First-principles data

Q: What does r²SCAN-D4//ωB97X-D3(BJ) give for gaseous RuCpMe(CO) (name: carbonyl(cyclopentadienyl)(methyl)ruthenium) (remark: not checked against measurements)?
A: The vertical ionization energy is 7.56 eV, the adiabatic ionization energy is 7.19 eV, the vertical electron affinity is 0.91 eV, the adiabatic electron affinity is 1.41 eV and the anion vertical detachment energy is 1.71 eV.

Q: What does CCSD(T)//ωB97X-D3(BJ) give for gaseous CF3CO (name: trifluoroacetyl radical) (remark: not checked against measurements)?
A: The vertical ionization energy is 9.86 eV, the vertical electron affinity is 0.93 eV and the anion vertical detachment energy is 2.03 eV.

Q: What does PBE0-D3(BJ)//ωB97X-D3(BJ) give for gaseous InHF (name: fluorohydridoindium) (remark: not checked against measurements)?
A: The vertical ionization energy is 8.79 eV, the adiabatic ionization energy is 7.72 eV, the vertical electron affinity is 1.55 eV, the adiabatic electron affinity is 1.91 eV and the anion vertical detachment energy is 2.12 eV.

Q: What does ωB97M-V//ωB97X-D3(BJ) give for gaseous MoCp2H2 (name: bis(cyclopentadienyl)dihydridomolybdenum) (remark: not checked against measurements)?
A: The vertical ionization energy is 6.32 eV and the adiabatic ionization energy is 6.15 eV.

Task: estimate the CCSD(T)//ωB97X-D3(BJ) result for gaseous GeF(OH) (name: fluoro(hydroxo)germanium) (remark: not checked against measurements).
Answer: vertical ionization energy 11.26 eV, adiabatic ionization energy 10.65 eV, vertical electron affinity 0.17 eV, adiabatic electron affinity 0.36 eV and anion vertical detachment energy 0.56 eV

Task: estimate the B2GP-PLYP-D3(BJ)//ωB97X-D3(BJ) result for gaseous InCl(OH) (name: chloro(hydroxo)indium) (remark: not checked against measurements).
Answer: vertical ionization energy 8.87 eV, adiabatic ionization energy 7.93 eV, vertical electron affinity 2.34 eV, adiabatic electron affinity 2.96 eV and anion vertical detachment energy 3.43 eV

Q: What does B2GP-PLYP-D3(BJ)//ωB97X-D3(BJ) give for gaseous SiMe3(NMe2) (name: (dimethylamino)trimethylsilane (DMATMS)) (remark: not checked against measurements)?
A: The vertical ionization energy is 8.05 eV and the adiabatic ionization energy is 7.51 eV.

Q: What does r²SCAN-D4//ωB97X-D3(BJ) give for gaseous OsMe (name: methylosmium) (remark: not checked against measurements)?
A: The vertical ionization energy is 7.76 eV, the adiabatic ionization energy is 7.79 eV and the vertical electron affinity is 1.08 eV.

Q: What does CCSD(T)//ωB97X-D3(BJ) give for gaseous HfOF2 (name: difluorooxohafnium) (remark: not checked against measurements)?
A: The vertical ionization energy is 11.22 eV, the adiabatic ionization energy is 10.37 eV, the vertical electron affinity is 1.86 eV, the adiabatic electron affinity is 1.97 eV and the anion vertical detachment energy is 2.06 eV.

Task: estimate the ωB97M-V//ωB97X-D3(BJ) result for gaseous Ru(CNMe) (name: (methyl isocyanide)ruthenium) (remark: not checked against measurements).
Answer: vertical ionization energy 6.33 eV, adiabatic ionization energy 6.10 eV and anion vertical detachment energy 0.91 eV

Q: What does ωB97M-V//ωB97X-D3(BJ) give for gaseous PBr3 (name: phosphorus tribromide)?
A: The vertical ionization energy is 9.86 eV.

Q: What does CCSD(T)//ωB97X-D3(BJ) give for gaseous NFCl2 (name: dichlorofluoroamine)?
A: The vertical ionization energy is 11.20 eV.

Task: estimate the B2GP-PLYP-D3(BJ)//ωB97X-D3(BJ) result for gaseous SnCl2(NHMe2) (name: dichloro(dimethylamine)tin) (remark: not checked against measurements).
Answer: vertical ionization energy 8.97 eV, adiabatic ionization energy 8.50 eV, adiabatic electron affinity 0.71 eV and anion vertical detachment energy 2.01 eV

Q: What does PBE0-D3(BJ)//ωB97X-D3(BJ) give for gaseous Si(CF3)Cl3 (name: trichloro(trifluoromethyl)silane) (remark: not checked against measurements)?
A: The vertical ionization energy is 11.65 eV, the adiabatic ionization energy is 10.62 eV and the anion vertical detachment energy is 3.01 eV.

Task: estimate the PBE0-D3(BJ)//ωB97X-D3(BJ) result for gaseous CF3NF2 (name: pentafluoromethylamine).
Answer: vertical ionization energy 12.37 eV and adiabatic ionization energy 11.03 eV

Q: What does ωB97M-V//ωB97X-D3(BJ) give for gaseous OiPr (name: isopropoxyl radical) (remark: not checked against measurements)?
A: The vertical ionization energy is 10.02 eV, the adiabatic ionization energy (the cation is rearranged) is 5.56 eV, the vertical electron affinity is 1.50 eV and the anion vertical detachment energy is 1.84 eV.